Simulation summary

AFQMC gives RbNa2H3 (space group No. 71) a cohesive energy of 1.962 eV/atom.
HSE06 gives Y6In2O (space group No. 225) a computed band gap of 0.00 eV.